DFT results

With PBEsol+DMFT, we obtain for orthorhombic Co2MoTa3 (space group Fmm2) (remark: doubtful: differences from other cells or methods may come from unequal k-meshes, smearings or other settings) a quasiparticle mass enhancement factor m*/mb of 1.112. With BEEF-vdW, we obtain for orthorhombic Ta3HfSi2 (space group Fmm2) a N(E) within ~0.2 eV of EF of 0.576 states/eV per atom. Calculations on rhombohedral Ag3SeF (space group R3) with AK13 yield a computed bandgap of 1.2 eV. Calculations on TaRuNiCu (space group Pmmm) with DFT-PBEsol yield a K0 of 246 GPa. Experimentally, RhTi (phase not stated) has a band gap of 0 eV (a metal, no gap). With DFT-HSE06, we obtain for orthorhombic RhTi (space group Cmcm) a computed bandgap of 0.0 eV. With DFT-r2SCAN, we obtain for orthorhombic Ca3SrS4 (space group Cmmm) a static dielectric constant κ of 11. With GW (G0W0 from r²SCAN), we obtain for tetragonal B2NAs (space group P-4m2) (at a pressure of 2.5 GPa) a computed bandgap of 0.8 eV. With PET-MAD-S 1.6+D3(BJ) (machine-learned potential), we obtain for hexagonal GaKGe (space group P63/mmc) (remark: without LO-TO splitting) a maximum zone-center phonon frequency (no LO-TO splitting) of 279 cm⁻¹. Calculations on Pb2CdSnTe4 (space group R3m) with PET-OMat-S (machine-learned potential) (remark: without LO-TO splitting) yield a maximum zone-center phonon frequency (no LO-TO splitting) of 128 cm⁻¹. With DFT-r2SCAN, we obtain for tetragonal SnGa4Sb2Te (space group I-42m) a cell parameter a of 6.162 Å, a unit-cell edge length c of 12.39 Å, a theoretical density of 5.429 g/cm³, an average nearest-neighbour interatomic distance of 2.645 Å and an average distance between Ga and its 4 nearest neighbours of 2.674 Å. With DFT-PBEsol, we obtain for orthorhombic Be4ZnS2Se3 (space group Imm2) a Hill-averaged shear modulus GH of 49.85 GPa, a VRH-averaged elastic modulus E of 124.5 GPa, a VRH Poisson's ratio of 0.249, a vL (polycrystal) of 6.112 km s⁻¹ and a speed of sound (shear waves, polycrystal) of 3.534 km s⁻¹. With EAM (force field), we obtain for L12 ZrPt3 (space group Pm-3m) (+1.5% biaxial strain in the (001) plane, other dimensions held) (remark: without LO-TO splitting) a maximum zone-center phonon frequency (no LO-TO splitting) of 168 cm⁻¹. With HISS, we obtain for hexagonal Co3ZrSi2 (space group P6/mmm) a computed bandgap of 0.0 eV. Calculations on orthorhombic Zr2CN (space group Pmma) with DFT-HSE06 (remark: doubtful: it includes the strain energy of another functional's geometry) yield a formation enthalpy of -1.3 eV per atom. With PET-OMat-S+D3(BJ) (machine-learned potential), we obtain for tetragonal InKSe2 (space group I-4m2) a K0 of 30 GPa. Calculations on tetragonal RuNbSi2 (space group P4/nmm) with DFT-HSE06 yield a stiffness matrix element C33 of 306.3 GPa, a stiffness matrix element C44 of 106.9 GPa, a VRH Poisson's ratio of 0.258, a vL (polycrystal) of 6.550 km s⁻¹, a speed of sound (shear waves, polycrystal) of 3.742 km s⁻¹ and a Debye temperature from elastic wave velocities of 504.6 K.